Calculated properties

Formula  Functional  Remark  200 °C forward rate constant, log10(k/s⁻¹)  300 °C forward rate constant, log10(k/s⁻¹)  400 °C forward rate constant, log10(k/s⁻¹)  log10(k_rev/s⁻¹) at 300 °C, per site at unit coverages  log10 of the reactive sticking coefficient at 300 °C
reaction Hf(N(CH3)2)3(Cp)* → Hf(N(CH3)2)2(Cp)* + N(CH3)2* on Hf/N-terminated HfN(100)  harmonic transition-state theory on rev-vdW-DF2  this method missed its lab check on barriers; only an estimate, as no saddle converged  12.0  12.0  12.0  0.9  0.0